Calculated properties

monoclinic Li₂MgSiS₂Te₂ (C2) by WC -> V/N 24.5 A^3/atom
monoclinic MgCe₂FeO₆ (C2/m), at 6 GPa by PET-OMat-S (machine-learned potential) -> V/N 11.6 A^3/atom